Computed values

When Cd3GeO4 (#1) (on the lattice of Hg3GeO4) is calculated with DFT (r2SCAN), the calculated band gap Eg is 1.6 eV.
We ran PET-OMat-S (machine-learned potential) on Hg3Zn2S5 (#119) (+1% uniaxial strain along [001]) and found that its strain energy Es is 0.270 meV per atom and its uniaxial normal stress (compression negative) is 0.368 GPa.
We ran optB88-vdW on Hf2TiGe2 (#127) (remark: doubtful: it includes the strain energy of another functional's geometry) and found that its formation energy is -0.6 eV per atom.
When TaAl8 (#139) is calculated with PBEsol+SOC, the density of electronic states g(E) within roughly 0.2 eV on either side of the Fermi level is 0.564 states/eV per atom.
We ran rev-vdW-DF2 on V2Pt3S4Se6 (#156) (-1.5% biaxial strain in the (0001) plane) and found that its magnetic moment per atom is 0.2 μB per atom.
When cubic GeTe (Fm-3m) is calculated with DFT (LDA), the median of the optical transition energies is 1.126 eV.
We ran revPBE0 on Ba5Se4Te (#87) (on the lattice of Sr5Se4Te) and found that its calculated lowest direct band-gap energy E_dir is 3.030 eV.
When TaMoIrRh (#47) is calculated with DFT-PBEsol, the frequency of the lowest Γ-point optical mode (negative values denote imaginary frequencies) is 117.9 cm^-1.
When CsCoS2 (R3m) (on the lattice of CsIrS2) is calculated with DFT-PBEsol, the K0 is 45 GPa.
When La2MnCo3As4 (#115) is calculated with SevenNet-0 (machine-learned potential), the frequency of the lowest Γ-point optical mode (negative values denote imaginary frequencies) is 63.15 cm^-1.
We ran DFT (r2SCAN) on Ga2Al5P7 (#160) and found that its mh* (harmonic average over directions) is 0.347 m_0.
When SrMg2Ag2 (I4/mmm) is calculated with DFT-PBEsol, the D_calc is 4.837 g/cm^3, the mean nearest-neighbour distance is 2.911 Å, the unit-cell parameter a is 4.381 Å, the length of lattice vector c is 12.59 Å and the mean Ag-site bond distance (CN = 5) is 2.803 Å.